DFT results

At the r2SCAN+rVV10 level, the etch step (*N)Si(OH)3 + H2O(g) → *NH + Si(OH)4(g) (H2O breaking the last Si-N back bond; once the site has reacted with 2 H2O) on β-Si3N4(0001) surface with 6.0 OH groups and 6.0 NH groups per nm² (computational cell spanning 1.50 nm² in the surface plane) (remark: the reference surface relaxed to a lower form; the surface is metastable, as it has a lower form) shows a length of the newly formed N–H bond in the product of 1.02 Å.